Computed values

We ran r²SCAN+rVV10 on the etch step (*O)2SiF2 + CHF3(g) → (*O)SiF3 + *OCHF2 (CHF3 breaking the Si-O back bond; once the site has reacted with 1 HF) on SiO2(101) surface in the α-cristobalite phase with a silanol number of 4.9 OH/nm² (single silanols) (supercell cross-section 1.63 nm²) and found that its Si-F distance at the transition state (a bond that the reaction forms) is 1.63 Å, its O-C distance at the transition state (a bond that the reaction forms) is 2.44 Å, its fluorine–carbon separation in the transition state for the bond that breaks is 2.41 Å and its silicon–oxygen separation in the transition state for the bond that breaks is 1.79 Å.
When the etch step (*Si)3Si• + SF6(g) → (*Si)3SiF + SF5(g) (the dangling bond taking F from SF6) on H-Si(111) surface with each top Si atom singly terminated (supercell cross-section 1.15 nm²) is calculated with r²SCAN+rVV10, the Si-F distance at the transition state (a bond that the reaction forms) is 2.34 Å, the fluorine–sulfur separation in the transition state for the bond that breaks is 1.75 Å and the lower limit on the imaginary-mode frequency νi at the saddle point is 436 1/cm.